{"formula": "L10 PdZn", "case": "uniaxial strain ε = -1.6% along [001]", "xc": "PBE+SOC", "electronic density of states near the Fermi level (within about 0.2 eV) [states/eV per atom]": 0.216, "⟨vF⟩ [10⁵ m/s]": 11.09}
{"formula": "Sn2S3Se", "sg": "#156", "case": "P = 1.5 GPa", "xc": "r2SCAN+D3(BJ)", "remark": "doubtful", "electronic density of states near the Fermi level (within about 0.2 eV) [states/eV per atom]": 0.125}